Simulation summary

[PBEsol] PdPb4 [Ccce], +0.5% uniaxial strain along [010]: lattice constant a = 6.711 Å, unit-cell parameter b = 12.26 Å, lattice parameter c = 6.544 Å, density ρ = 11.54 g/cm3, mean nearest-neighbour distance = 2.862 Å, shortest Pd–X distance (X in the first shell) = 2.862 Å